revTPSS run on Mg3ZnO4 (space group Pm-3m), -1% isotropic strain within the (001) plane finished: mean atomic volume = 9 Å³ per atom
B3PW91 run on Ag2CdGeSeTe3 (space group Cm) finished: calculated band gap Eg = 0.8 eV